Calculations on a sheet of CaO4Cl2 with HISS yield an ionization energy of 6.46 eV.

Calculations on Hf4Co2CuRh (P4/mmm) with PBEsol yield an atomic volume of 15.8 Å^3/atom.